Calculated properties

Crystal, Symmetry, Case, Functional, Remark, Result
ordered InAs0.5Sb0.5, "P3m1, no. 156", "V_In^{×} (next to 1 As and 3 Sb), 36-atom cell, from the pure elements", SevenNet-0 (machine-learned potential), -, defect formation energy 1.14 eV
Ge2Hf3SiN8, "Pm, no. 6", -, LAK, doubtful, reciprocal of the direction-averaged inverse hole effective mass 1.527 m_e
ZnGeN2 (010) surface, "P21/c, no. 14", 6.4 Å film, DFT (PBEsol), -, E_surf 1.40 J/m2
In2TeS, Pmn21, "(110) surface, 7.8 Å film", DFT (PBE), -, electron affinity (EA) 4.61 eV
CoAg (10-10) surface, "R-3m, no. 166", 3.9 Å film, BLYP, doubtful: it includes the strain energy of another functional's geometry, E_surf 0.81 J/m2
cubic KBH4, F-43m, "(110) surface, 9.4 Å film", DFT-LDA, -, calculated VBM–CBM gap 5.33 eV
GeSn5N8, F-43m, "neutral Ge-on-Sn antisite (4-fold site), 28-atom cell", LAK, -, calculated largest E_g near the Fermi energy 1.068 eV; calculated occupied-unoccupied gap 1.068 eV
D019 Fe3Ge (0001) surface, "P63/mmc, no. 194", 8.3 Å film, DFT (PBEsol), -, E_surf 1.88 J/m2
MoGaAs, I4mm, -, r2SCAN meta-GGA, -, N(E) within ~0.4 eV of E_F 0.220 states/eV per atom
LaYO3 (001) surface, "C2/m, no. 12", 11.4 Å film, MACE-MPA-0 (machine-learned potential), -, E_surf 0.68 J/m2
PbGe, F-43m, "(110) surface, 9.1 Å film", DFT (PBE), doubtful, N(E) within ~0.2 eV of E_F 0.192 states/eV per atom
ordered CuSe0.5Te0.5, "Pmm2, no. 25", -, r2SCAN+rVV10, -, calculated VBM–CBM gap 0.00 eV